First-principles data

| Formula | Space group | System | Theory | Remark | Result |
|---|---|---|---|---|---|
| ordered Hf0.5Zr0.5O2 | Pc, no. 7 | La_Zr-La_Hf, atomically ordered alloy | HSE06 | - | association energy for La_Hf^0 + La_Zr^0 → (La_Hf–La_Zr)^0 (positive means attraction) 0.80 eV; association energy for La_Hf^1- + La_Zr^1- → (La_Hf–La_Zr)^2- (positive means attraction) -0.06 eV |
| α-quartz silica | P3_221, no. 154 | Na_i-C_O | HSE06 | the host may rearrange around Na_i(-1) | association energy for Fermi level at the conduction band minimum (positive means attraction) 0.87 eV |
| α-beryllium oxide | - | v_O-B_Be | PBE0 | B_Be–v_O can rearrange into a lower defect | association energy for B_Be^1+ + v_O^2+ → (B_Be–v_O)^3+ (positive means attraction) -1.23 eV; association energy for B_Be^1+ + v_O^0 → (B_Be–v_O)^1+ (positive means attraction) 0.11 eV; association energy for B_Be^1- + v_O^0 → (B_Be–v_O)^1- (positive means attraction) 1.41 eV |
| cubic yttrium oxide | Ia-3, no. 206 | v_Y-Ge_Y | PBE0 | Ge_Y–v_Y(-4) may not be converged | association energy for Ge_Y^1- + v_Y^3- → (Ge_Y–v_Y)^4- (positive means attraction) -0.48 eV |
| 2H-tungsten diselenide | P6_3/mmc, no. 194 | v_W-N_Se | HSE06 | N_Se–v_W(0) is lower with its parts further apart | association energy for Fermi level at the valence band maximum (positive means attraction) -0.12 eV; association energy for neutral pair from neutral constituents (positive means attraction) -0.12 eV |
| 4H-silicon carbide | - | complex of a vanadium atom occupying a Si lattice site and antisite Si on the C sublattice | HSE06 | - | association energy for Si_C^1+ + V_Si^1+ + h⁺ → (Si_C–V_Si)^3+ (positive means attraction) 1.67 eV; association energy for Si_C^1+ + V_Si^1+ → (Si_C–V_Si)^2+ (positive means attraction) 1.50 eV; association energy for Si_C^0 + V_Si^1+ → (Si_C–V_Si)^1+ (positive means attraction) 1.07 eV; association energy for Si_C^0 + V_Si^0 → (Si_C–V_Si)^0 (positive means attraction) 0.79 eV; association energy for Si_C^0 + V_Si^1- → (Si_C–V_Si)^1- (positive means attraction) 0.55 eV |
| wurtzite gallium nitride | - | Si_Ga-C_N | HSE06 | - | association energy for Fermi level in the middle of the gap (positive means attraction) 0.76 eV; association energy for Fermi level at the conduction band minimum (positive means attraction) 0.76 eV; association energy for neutral pair from neutral constituents (positive means attraction) 3.17 eV |
| m-hafnium oxide | - | Zr_Hf-La_Hf | HSE06 | the host may rearrange around La_Hf(+2) | association energy for La_Hf^2+ + Zr_Hf^0 → (La_Hf–Zr_Hf)^2+ (positive means attraction) -0.02 eV |
| β-Si3N4 | P63/m | B on Si's site next to interstitial O | HSE06 | B_Si–O_i can rearrange into a lower defect | association energy for B_Si^1- + O_i^0 → (B_Si–O_i)^1- (positive means attraction) 0.67 eV |
| monoclinic ZrO2 | P21/c | C on O's site next to Sc on Zr's site | PBE0 | - | association energy for C_O^2+ + Sc_Zr^1- → (C_O–Sc_Zr)^1+ (positive means attraction) 0.89 eV; association energy for C_O^2- + Sc_Zr^1- → (C_O–Sc_Zr)^3- (positive means attraction) -0.67 eV |
| beta-Ga2O3 | C2/m | Cl on O's site next to Ge on Ga's site | r2SCAN | - | association energy for Cl_O^1+ + Ge_Ga^1+ → (Cl_O–Ge_Ga)^2+ (positive means attraction) -0.84 eV |
| diamond cubic Si | Fd-3m | Au on Si's site next to interstitial Si | HSE06 | Au_Si–Si_i(+1) has rearranged away from the named sites | association energy for Au_Si^1- + Si_i^2+ → (Au_Si–Si_i)^1+ (positive means attraction) 3.45 eV |
| zircon-type hafnium silicate | - | v_O-N_O | PBE0 | - | association energy for N_O^1+ + v_O^2+ → (N_O–v_O)^3+ (positive means attraction) 0.01 eV; association energy for N_O^0 + v_O^2+ → (N_O–v_O)^2+ (positive means attraction) 0.47 eV; association energy for N_O^1- + v_O^2+ → (N_O–v_O)^1+ (positive means attraction) 1.16 eV; association energy for N_O^1- + v_O^0 → (N_O–v_O)^1- (positive means attraction) 0.31 eV; association energy for N_O^1- + v_O^2- → (N_O–v_O)^3- (positive means attraction) -0.46 eV |
| cubic diamond (carbon) | - | B_C-As_C | r2SCAN | - | association energy for As_C^1+ + B_C^1- → (As_C–B_C)^0 (positive means attraction) 0.94 eV |
| cubic gallium phosphide | - | v_Ga-O_P | HSE06 | v_Ga can rearrange into a lower defect | association energy for Fermi level at the valence band maximum (positive means attraction) 1.29 eV; association energy for Fermi level in the middle of the gap (positive means attraction) 2.41 eV; association energy for Fermi level at the conduction band minimum (positive means attraction) 0.80 eV; association energy for neutral pair from neutral constituents (positive means attraction) 2.68 eV |
| α-quartz germanium dioxide | P3_121, no. 152 | N_O-Al_Ge | HSE06 | - | association energy for Al_Ge^0 + N_O^1+ → (Al_Ge–N_O)^1+ (positive means attraction) 1.98 eV; association energy for Al_Ge^0 + N_O^0 → (Al_Ge–N_O)^0 (positive means attraction) 1.16 eV; association energy for Al_Ge^1- + N_O^0 → (Al_Ge–N_O)^1- (positive means attraction) -0.34 eV; association energy for Al_Ge^1- + N_O^1- → (Al_Ge–N_O)^2- (positive means attraction) -1.23 eV |